Calculated properties

| crystal | space group | system | functional | remark | substitution energy [eV] |
|---|---|---|---|---|---|
| MgPb₃S₂Se₂ | R3m, no. 160 | Sb-for-Pb substitution (next to 6 S), 1/12 substitution | GGA-PBEsol | - | 1.31 |
| VPt14Zn | P4/mmm | Au substituting for Pt (site 1 of 5), 1 in 28 | GGA-PBEsol | - | 0.02 |
| ScGa₃Al₃N₇ | Cm, no. 8 | Ge-for-Al substitution (site 2 of 3), 1/9 substitution | GGA-PBEsol | - | 3.66 |
| ordered Hg₀.₂₅Zn₀.₇₅O | Pmn2₁, no. 31 | F-for-O substitution (site 2 of 3), 1/16 substitution | r²SCAN | doubtful | -1.07 |
| L12 TiPt₃ | Pm3̄m, no. 221 | Pb-for-Pt substitution, 1/24 substitution | HSE | - | 3.81 |
| TiTa₂Nb₅ | I4/mmm, no. 139 | Zr-for-Ti substitution, 1/4 substitution | r²SCAN | - | 0.23 |
| HfTiGe | P4/nmm, no. 129 | Zr-for-Hf substitution, 1/8 substitution | TM | doubtful: it includes the strain energy of another functional's geometry | -0.21 |
| RbAgO₂ | Pmmm, no. 47 | F-for-O substitution, 1/16 substitution | optB86b-vdW | doubtful: it includes the strain energy of another functional's geometry | -1.38 |
| In₂AlAs₃ | Pm, no. 6 | Fe-for-Al substitution (site 1 of 2), 1/4 substitution | LDA | doubtful: it includes the strain energy of another functional's geometry | 2.55 |
| TaSn₃S₄Se₄ | P2/m, no. 10 | As-for-S substitution (next to 2 Sn and 1 Ta), 1/8 substitution | MS-B86bl | doubtful: it includes the strain energy of another functional's geometry | 1.23 |
| VCrIr6 | P-6m2 | Fe substituting for Ir (site 2 of 2), 1 in 18 | r²SCAN | - | 0.94 |
| Cs2MnFeC6N6 | I4/mmm | P substituting for C, 1 in 12 | rMS-RPBEl | doubtful: it includes the strain energy of another functional's geometry | 1.15 |
| RaO | Fm-3m | Cs substituting for Ra, 1 in 16 | r²SCAN | doubtful | 3.29 |
| Mg₂SiO₄ | P3̄m1, no. 164 | As-for-Si substitution, 1/6 substitution | GGA-PBEsol | - | 6.29 |
| ilmenite-type NiTiO₃ | - | As-for-Ni substitution, 1/8 substitution | HSE | not the ground state; doubtful: it includes the strain energy of another functional's geometry | 4.02 |
| Pd5SnSi | P4/mmm | Al substituting for Si, 1 in 4 | r²SCAN | - | 0.25 |
| Ti₄Co | I4/m, no. 87 | Fe-for-Co substitution, 1/5 substitution | MS-PBEl | doubtful: it includes the strain energy of another functional's geometry | 0.10 |
| CoSn₂ | I4/mcm, no. 140 | As-for-Co substitution, 1/8 substitution | SCAN+rVV10 | doubtful: it includes the strain energy of another functional's geometry | 1.79 |
| Ca₂MgAu₃Al₄ | C222, no. 21 | Pb-for-Al substitution (site 1 of 3), 1/12 substitution | OFR2 | doubtful: it includes the strain energy of another functional's geometry | 1.19 |
| Ta₄MoSi₃C₈ | P3m1, no. 156 | Ge-for-C substitution (site 4 of 8), 1/24 substitution | r²SCAN+D3(BJ) | - | 0.51 |
| Ti₆Ir₇Al₁₆ | Fm3̄m, no. 225 | Na-for-Ti substitution, 1/6 substitution | r²SCAN | - | 2.07 |
| Sr₂MgRh₄Ge₃ | C222, no. 21 | Al-for-Ge substitution (4-fold site), 1/9 substitution | r²SCAN | - | -0.07 |
| SrAg₃Ga₂ | P6/mmm, no. 191 | Sn-for-Ga substitution, 1/12 substitution | r²SCAN+SOC | doubtful: it includes the strain energy of another functional's geometry | 0.23 |
| Pd3B | Pnma | Cu substituting for Pd (13-fold site), 1 in 24 | rev-vdW-DF2 | doubtful: it includes the strain energy of another functional's geometry | 0.37 |
| Ag2CdSnS4 | Pmn21 | Li substituting for Ag, 1 in 8 | SevenNet-0 (machine-learned potential) | - | -2.04 |
| Mn5Si3-type Zr5Si3 | P63/mcm | Au substituting for Zr (8-fold site), 1 in 20 | MACE-MPA-0 (machine-learned potential) | - | 1.35 |
| Zr₂PS₂ | R3̄m, no. 166 | I-for-S substitution, 1/14 substitution | BEEF-vdW | doubtful: it includes the strain energy of another functional's geometry | 0.47 |
| Ca2RhAgN | P4/mmm | Sr substituting for Ca, 1 in 12 | MACE-MPA-0 (machine-learned potential) | - | 0.40 |
| SnPbS2 | Pmmm | As substituting for S (next to 2 Pb and 4 Sn), 1 in 12 | PET-OMat-S (machine-learned potential) | - | 1.12 |
| VIr₃ | Pm3̄m, no. 221 | Co-for-Ir substitution, 1/24 substitution | SevenNet-l3i5 (machine-learned potential) | - | 0.33 |
| Ag₂AlTe₃ | Cc, no. 9 | Sb-for-Te substitution (site 3 of 3), 1/18 substitution | r²SCAN | doubtful: the cells may differ in a second way, such as a distortion that only some of them made, so their differences needn't come from the stated change | 0.75 |
| MgAgAs-type TmAuSn | - | Zr-for-Tm substitution, 1/8 substitution | MACE-MPA-0 (machine-learned potential) | - | 1.12 |